[MACE-MPA-0 (machine-learned potential)] orthorhombic tridymite (O₂Si) (C222₁, No. 20), (110) surface plane, 13.1 Å film: specific surface energy = 1.69 J m⁻² [measured: O2Si (phase not stated): mean surface energy 0.3 J/m²]
[SCAN] ordered Na₀.₅Li₀.₅Se (P3m1, No. 156): calculated E_gap = 0.67 eV
[PBE+D3(BJ)] HfS₈Ta₂Zr (P2/m, No. 10): density of states within about 0.4 eV of the Fermi energy = 0.350 states/eV per atom
[PBEsol] NbO₈V₃ (Cmmm, No. 65), neutral native O interstitial (Oᵢ), 24-atom cell: density of states within about 0.4 eV of the Fermi energy = 0.397 states/eV per atom, spin polarization around the Fermi energy = 63.90 %, total spin moment per cell = 5.976 Bohr magnetons, maximum site-projected spin moment = 0.950 Bohr magnetons